Computed values

compacted amorphous SiO₂, one CH4 molecule, closest guest–host pair H···O at 1.94 Å, in one cell's bottleneck, bounded by a ring of 8 Si plus 8 O and centred 1.65 Å from the nearest atom of the glass without the guest / r²SCAN+rVV10 (remark: not checked against measurements; the glass is a bond-switching model) / Ea for permeation (highest transition state on the easiest route through the glass vs. the free gas): 2.49 eV / energy barrier for diffusion along the easiest path through the glass (highest point minus lowest-energy site): 2.64 eV / ZPE-corrected minus uncorrected permeation barrier: 0.18 eV